Calculated properties

bilayer Au2Se3O10 / r²SCAN+rVV10 (remark: this method failed a lab check: normal stiffness) / perpendicular interlayer spring constant per unit area (k$_⊥$): 92.9 GPa/nm
tetragonal ZnGeAs$_2$(110) on a tetragonal AlInAs$_2$(112) [zincblende (110)] substrate, lattice match 2 / HSE06 (remark: not checked against measurements) / valence band discontinuity ΔE$_v$ (positive if higher in the film): 0.23 eV / conduction band discontinuity ΔE$_c$ (positive if higher in the film): -0.13 eV